Calculated properties

Task: estimate the MACE-MPA-0 (machine-learned potential) result for Pt3Ni4Ge4 (P3m1, #156) (+0.8% uniaxial strain parallel to [0001]).
Answer: atomic volume 14.5 A^3/atom

Q: What does HSE06 give for TlAg2AuS2 (C2/c, #15)?
A: The calculated energy gap is 1.62 eV.

Task: estimate the r²SCAN-L result for W2IrPt (Pmmm).
Answer: DOS within ~0.2 eV of E_F 0.579 states/eV per atom and average Fermi velocity 4.747 10⁵ m/s

Task: estimate the r²SCAN+D3(BJ) result for HfPt2S2Se4 (Cm, #8).
Answer: electron effective mass 0.43 m0

Q: What does BEEF-vdW give for Ti2Co3Sn2 (R3m, #160)?
A: The magnetization M is 0.14 μB/atom.

Q: What does HSE06@PBE give for cubic diamond (C)?
A: The calculated energy gap is 5.25 eV.
In the lab, it shows a band gap of 5.47 eV (diamond, 300 K).

Task: estimate the PBEsol+D3(BJ) result for RbCuF6 (R-3) (on the lattice of RbAuF6) (remark: doubtful).
Answer: electron effective mass 5.90 m0

Task: estimate the SOGGA result for RhCo7 (Fm-3m) (remark: doubtful: it includes the strain energy of another functional's geometry).
Answer: ΔH_f 0.06 eV per atom

Q: What does r²SCAN give for K2InBiI6 (R3, #146)?
A: The atomic volume is 47.4 A^3/atom.

Q: What does LDA give for CoPt4 (I4/mmm, #139)?
A: The calculated energy gap is 0.00 eV.

Q: What does r²SCAN give for Sr2PbS3 (Immm)?
A: The electron effective mass is 0.26 m0.

Task: estimate the PBEsol result for Sc4ZrN5 (I4/m, #87) (remark: without LO-TO splitting).
Answer: maximum zone-center phonon frequency (no LO-TO splitting) 575 cm^-1

Q: What does r²SCAN give for ZrTiPd2 (P4/mmm, #123)?
A: The unit-cell parameter a is 3.102 Å, the lattice constant c is 7.078 Å, the crystal density is 8.583 g cm⁻³, the avg. NN distance r_NN is 2.741 Å, the minimum first-shell distance around Zr is 2.995 Å and the longest center-to-vertex distance in the Zr coordination polyhedron is 3.102 Å.

Task: estimate the vdW-DF-cx result for GeSiO4 (Fdd2, #43) (+1.5% uniaxial strain parallel to [001]).
Answer: electron effective mass 0.56 m0

Q: What does PBEsol give for PbHgS2 (P3m1, #156)?
A: The ΔH_f is -0.24 eV per atom.

Task: estimate the PBEsol result for ErZrBi (P4/nmm, #129) (remark: doubtful: the cells may be in different spin or electronic states, so their differences needn't come from the stated change).
Answer: magnetization M 0.80 μB/atom